First-principles data

Mn1 Ni7 (Fm-3m, #225) by PBEsol+DMFT at 600 K with a fixed double counting, paramagnetic → PM-state E_gap (DMFT) 0.0 eV, max. local √⟨m_z²⟩ (DMFT) 3.72 Bohr magnetons, largest PM-state long-lived site magnetic moment along one axis calculated with DMFT 3.57 Bohr magnetons
C3 Hg2 Ti5 (R-3m, #166) by r2SCAN+DMFT at 600 K with a fixed double counting, paramagnetic → PM-state E_gap (DMFT) 0.0 eV, DMFT mass enhancement 1.11, max. local √⟨m_z²⟩ (DMFT) 1.56 Bohr magnetons, largest PM-state long-lived site magnetic moment along one axis calculated with DMFT 0.07 Bohr magnetons